DFT results

Within r²SCAN+rVV10 with HSE06 band edges, P42/mnm SnO2(110) on Fd-3m Si(111), fit 4 is found to have a band offset VBM(SnO2) − VBM(Si) of -2.66 eV and a band offset CBM(SnO2) − CBM(Si) of -0.920 eV.
Within r²SCAN+rVV10, cubic Mo(110) covered by cubic Cu3Au(100) is found to have an ideal work of separation of 4.36 J m⁻², a minimum distance across the interface d_min of 2.56 Å and a work function difference (Cu3Au minus Mo) of -0.166 eV.
cubic NbN(100)/tetragonal NdOCl(001) was studied in r²SCAN+rVV10 with HSE06 band edges (remark: this method failed a lab check: a barrier's change between two metals on one substrate; 4f levels left out), where its Schottky barrier Φn equals 0.883 eV and its Schottky barrier Φp equals 5.06 eV.
The (110) surface of Mg2AsN3 (Cmc21) was studied in HSE06, as a correction to r²SCAN, where its HSE06 depth of the valence band maximum below the vacuum level equals 6.43 eV and its EA (HSE06) equals 2.32 eV.
cubic GdSb(100) covered by cubic YSb(100) was studied in r²SCAN+rVV10, where its ideal work of separation equals 1.50 J m⁻², its minimum distance across the interface d_min equals 3.10 Å and its work function difference (YSb minus GdSb) equals -0.0169 eV.
the PdS2/HfS2 vdW heterojunction was studied in r²SCAN+rVV10 with HSE06 band edges, where its band offset CBM(PdS2) − CBM(HfS2) equals 0.844 eV.
cubic K2S(110) covered by tetragonal Cu2ZnGeS4(110) was studied in r²SCAN+rVV10, where its ideal work of separation equals 0.794 J m⁻², its minimum distance across the interface d_min equals 2.18 Å and its interfacial dipole equals 1.94 eV.
I4/mmm Ba2PbO4(001) on F-43m AlAs(110) was studied in r²SCAN+rVV10 with HSE06 band edges, where its band offset VBM(Ba2PbO4) − VBM(AlAs) equals -2.10 eV and its band offset CBM(Ba2PbO4) − CBM(AlAs) equals -1.67 eV.